PBE gives a Cd-on-Na substitution in In3SrNaP4 [P-43m] (1 out of 4) a substitution energy E_sub of 0.57 eV. PBEsol predicts that a Sb-on-Te substitution (next to 3 Ge and 3 Sn) in Sn2GeSeTe2 [P3m1] (1 out of 8) has a substitution energy E_sub of 0.62 eV. PBE predicts that a Zn-on-Al substitution in AlGaSb2 [R3m] (1 out of 7) (remark: doubtful: it includes the strain energy of another functional's geometry) has a substitution energy E_sub of 0.55 eV. PBE+D3(BJ) predicts that Cr substituting for W (site 3 of 4) in W2S3Se [Pmm2] (1 in 8) has a substitution energy E_sub of 0.65 eV. LDA gives a S-on-Se substitution (next to 1 Hf and 2 Ta) in a sheet of PtTaHfSe6 (1 out of 18) a substitution energy E_sub of -0.58 eV. r2SCAN+D3(BJ) predicts that a Ge-on-N substitution (site 1 of 2) in InSc2N3 [Immm] (1 out of 15) (remark: doubtful: it includes the strain energy of another functional's geometry) has a substitution energy E_sub of 6.39 eV. MACE-MPA-0 (machine-learned potential) predicts that Zr substituting for In in InHF2 [P4/mmm] (1 in 8) has a substitution energy E_sub of -6.36 eV. PBEsol predicts that a W-on-Hf substitution in B2 CoHf (1 out of 16) (remark: not the ground state) has a substitution energy E_sub of 1.62 eV.